First-principles data

Crystal & Space group & Case & Theory & D(E) averaged from about 0.4 eV below to about 0.4 eV above E$_F$ [states/eV per atom] \\
\hline
Ge7 Pb3 Si4 & R3m & on the lattice of Sn3Si4Ge7 & LDA & 0.128 \\